Calculated properties

When TiP-type ZrP is calculated with PBE, the density of states within about 0.2 eV of the Fermi level is 0.280 states/eV per atom.
We ran PBEsol on ordered Sn0.625Ge0.375 (Cm) ([010] axis strained by +3%, remaining dimensions unchanged) and found that its density of states within about 0.2 eV of the Fermi level is 0.097 states/eV per atom, its energy relative to the unstrained cell is 6.617 meV/atom and its uniaxial stress, positive in tension is 2.466 GPa.
We ran AM05 on ordered Co2Hf0.5Zr0.5Si2 (Cmmm) ([010] axis strained by +3%, remaining dimensions unchanged) and found that its density of states within about 0.2 eV of the Fermi level is 0.519 states/eV per atom.
When In2GaP2Sb (P3m1) is calculated with PBEsol, the density of states within about 0.2 eV of the Fermi level is 0.091 states/eV per atom.
We ran revTPSS on rock-salt HfN and found that its density of states within about 0.2 eV of the Fermi level is 0.300 states/eV per atom and its mean Fermi velocity is 10.99 10⁵ m/s.
When lead zirconium niobium oxide (Pb2ZrNbO6) (P4/mmm) (at 20 GPa) is calculated with r²SCAN, the density of states within about 0.2 eV of the Fermi level is 0.318 states/eV per atom.
We ran r²SCAN on CsCl-type RuSi and found that its density of states within about 0.2 eV of the Fermi level is 0.109 states/eV per atom.
When the V-Fe-Au compound V6FeAu (Pm-3) is calculated with RPBE, the density of states within about 0.2 eV of the Fermi level is 0.990 states/eV per atom.
We ran r²SCAN on GaAlSb2 (Cm) and found that its density of states within about 0.2 eV of the Fermi level is 0.370 states/eV per atom.
We ran r²SCAN+rVV10 on ScSbSeTe2 (R3m) (-2% biaxial strain in the (0001) plane) (remark: doubtful) and found that its density of states within about 0.2 eV of the Fermi level is 0.016 states/eV per atom.
When palladium nickel sulfide (PdNiS2) (Pmm2) is calculated with RPBE (remark: doubtful), the density of states within about 0.2 eV of the Fermi level is 0.232 states/eV per atom.
When tantalum tungsten arsenide (TaWAs2) (Pmm2) ([001] axis strained by -1.5%, remaining dimensions unchanged) is calculated with PBEsol, the density of states within about 0.2 eV of the Fermi level is 0.395 states/eV per atom, the mean Fermi velocity is 4.598 10⁵ m/s, the energy relative to the unstrained cell is 3.413 meV/atom and the uniaxial stress, positive in tension is -4.486 GPa.
We ran PBEsol on GaSiN2 (P63/mmc) and found that its density of states within about 0.2 eV of the Fermi level is 0.414 states/eV per atom.
We ran PBEsol on C2Si3 (Cm) and found that its density of states within about 0.2 eV of the Fermi level is 0.132 states/eV per atom.
When Si2CGe (Cm) is calculated with PBE, the density of states within about 0.2 eV of the Fermi level is 0.127 states/eV per atom.
We ran PBE on PtPd5Ge2Si (Pm) (-2% uniaxial strain along [100]) and found that its density of states within about 0.2 eV of the Fermi level is 0.223 states/eV per atom, its energy relative to the unstrained cell is 1.555 meV/atom and its uniaxial stress, positive in tension is -1.710 GPa.